Simulation summary

Formula & Space group & Case & Method & Remark & Result & measured \\
\hline
CsInBr$_{2}$Cl & No. 139 & - & r²SCAN+rVV10 & - & volumetric mass density 4.15 g cm⁻³; decomposition energy ΔE$_{d}$ (compound minus competing phases) 25 meV atom⁻¹; atomization energy per atom 3.07 eV/atom & - \\
lithium azide (LiN$_{3}$) & No. 12 & - & r2SCAN meta-GGA & - & volume per atom 11.0 Å³/atom & - \\
Pt3Pb2Te2 & P-3m1 & - & r²SCAN+rVV10, from the optical spectrum & - & free-carrier plasma energy 5.05 eV & - \\
LuPt intermetallic & No. 221 & - & r2SCAN meta-GGA & - & magnetic moment per atom 0.00 Bohr magnetons per atom & - \\
YMg$_{3}$Al$_{5}$Si$_{3}$N$_{12}$ & No. 1 & - & r2SCAN meta-GGA & without LO-TO splitting & highest optical phonon frequency at Γ 979 cm-1 & - \\
LiRaF$_{3}$ (lithium radium fluoride) & No. 221 & - & HSE06 hybrid DFT & - & computed band gap E$_{g}$ 9.10 eV & - \\
Ba$_{3}$AgO$_{4}$F & No. 12 & - & r²SCAN+rVV10 & - & formation energy -2.25 eV/atom & - \\
BaCu$_{5}$AgP$_{2}$ (barium copper silver phosphide) & No. 123 & - & r²SCAN+rVV10 & - & hyperbolic window width ΔE 0.00 eV; C* value in CIELAB colour space 9; lightness L* 74; a* (CIE 1976 L*a*b*) -3; yellowness (b*) 8; smallest principal value of ħω_p 3.75 eV & - \\
orthorhombic dicalcium silicide & - & - & HSE06 hybrid DFT & - & computed min. direct gap 0.67 eV & band gap = 0.9 eV (298 K) \\
Cs$_{2}$Ti$_{3}$O$_{7}$ (cesium titanium oxide) & No. 113 & gap: G0W0 & the Bethe-Salpeter equation (on r²SCAN's bands) & - & lowest singlet exciton binding energy from the Bethe–Salpeter equation 1.865 eV; splitting between the lowest singlet and the first non-dark singlet 0.000 meV & - \\
Ca$_{2}$SnS$_{4}$ (calcium tin sulfide) & No. 62 & - & r²SCAN+rVV10 with independent particles and HSE06's gap, where absorption reaches 1 per μm & - & optical absorption edge taken at α = 1 μm⁻¹ 3.44 eV & - \\
Mg$_{2}$PdGa intermetallic & No. 216 & - & r2SCAN meta-GGA & - & magnetic moment per atom 0.00 Bohr magnetons per atom & - \\
Li$_{3}$B$_{2}$C$_{4}$ & No. 187 & - & r2SCAN meta-GGA & - & volume per atom 7.3 Å³/atom & - \\
Li$_{2}$AgGa intermetallic & No. 216 & - & r2SCAN meta-GGA & - & volume per atom 15.2 Å³/atom & - \\
CaMg$_{4}$B (calcium magnesium boride) & No. 164 & wavelength: 633, thickness: 10 & DFT (PBEsol) & - & smallest principal value of ħω_p 2.90 eV; ratio of the two largest principal plasma energies (smaller/larger) 1; 633 nm reflectivity 90 %; −Re(ε)/Im(ε) at a wavelength of 633 nm 3.49; lightness L* 95; a* (CIE 1976 L*a*b*) 1 & - \\
Ir$_{2}$Te$_{2}$ICl & No. 25 & - & r²SCAN+rVV10 & - & volume per atom 26.1 Å³/atom & - \\
NaLaGeI$_{3}$Br$_{3}$ & No. 143 & - & DFT (PBE) & - & computed min. direct gap 2.39 eV & - \\
SrPdSi (strontium palladium silicide) & No. 198 & - & r2SCAN meta-GGA & - & intrinsic resistivity at 300 K 29.0 uOhm cm & - \\
ScZrGaN (scandium zirconium gallium nitride) & No. 186 & - & r2SCAN meta-GGA & - & formation energy -1.33 eV/atom & - \\
CaHgO2 & R-3m & - & r²SCANh & - & magnetic moment per atom 0.00 Bohr magnetons per atom & - \\
rubidium uranate & No. 139 & - & r2SCAN meta-GGA & - & high-frequency dielectric constant 3.62; wavenumber of the lowest optical phonon at the Γ point 78 cm-1; frequency of the highest optical mode at the Γ point (LO–TO splitting included) 766 cm-1; lowest polar phonon frequency 90 cm-1; zero-frequency birefringence 1.18 & - \\
indium(III) selenide & No. 44 & - & HSE06 hybrid DFT & - & computed band gap E$_{g}$ 1.15 eV & In2Se3 (α): band gap = 1.2 eV \\
Rh3BiH & Pm-3m & - & anisotropic Eliashberg theory in r²SCAN & - & anisotropic Eliashberg T$_{c}$ (r2SCAN) 0.8 K & - \\
Li3Co5O10 & C2/m & - & r²SCAN+U & - & formation energy -1.43 eV/atom & - \\
CaB$_{3}$C$_{2}$N & No. 38 & - & a calculation of effective masses (r²SCAN on HSE06's structure, without spin-orbit coupling) & - & ⟨m$_{h}$*⟩ 0.40 mₑ; electron density-of-states effective mass 0.62 mₑ; lightest principal electron mass 0.35 mₑ; maximum directional electron effective mass 0.86 mₑ; interband spacing to the next-higher band at the electron band edge 1.02 eV; hole density-of-states effective mass 0.73 mₑ & - \\
Sc2ZrAs & I-4 & - & r2SCAN meta-GGA & - & volumetric mass density 5.07 g cm⁻³; decomposition energy ΔE$_{d}$ (compound minus competing phases) 6 meV atom⁻¹; atomization energy per atom 4.98 eV/atom; DOS(E$_{F}$) 0.83 per eV per atom & - \\
ZnP$_{5}$S$_{3}$ & No. 2 & - & r²SCAN+rVV10 & - & formation energy -0.27 eV/atom & - \\
post-perovskite calcium titanate & No. 63 & - & HSE06 hybrid DFT & - & high-frequency dielectric constant 4.75; wavenumber of the lowest optical phonon at the Γ point -183 cm-1; frequency of the highest optical mode at the Γ point (LO–TO splitting included) 789 cm-1 & CaTiO3 (Pnma): electronic permittivity = 6 (square of refractive index) \\
sodium yttrium bromide & No. 14 & - & r²SCAN+rVV10 & without LO-TO splitting & highest optical phonon frequency at Γ 215 cm-1 & - \\
TlCNO & No. 46 & - & r²SCAN+rVV10 & - & volumetric mass density 5.98 g cm⁻³; decomposition energy ΔE$_{d}$ (compound minus competing phases) 843 meV atom⁻¹; atomization energy per atom 4.22 eV/atom & - \\
Hf2NCl2 & P-3m1 & - & DFT (PBEsol) & - & volume per atom 17.9 Å³/atom & - \\
KRhTe$_{2}$ (potassium rhodium telluride) & No. 164 & element: Te & a learned potential, harmonic, on a structure that the potential relaxed and DFT didn't & - & frequency of the softest zone-centre optic mode with a machine-learning interatomic potential (negative when imaginary) 96 cm-1; highest Γ-point phonon frequency without LO-TO splitting (machine-learning potential) 212 cm-1; lowest phonon frequency at cell-doubling wavevectors from a machine-learning potential (negative if imaginary) 31 cm-1; wavenumber of the largest imaginary mode from a machine-learned force field (written as negative, 0 if absent) 0 cm-1; highest phonon frequency from a machine-learned interatomic potential 214 cm-1; ⟨ω$_{ph}$⟩ (ML potential) 136 cm-1 & - \\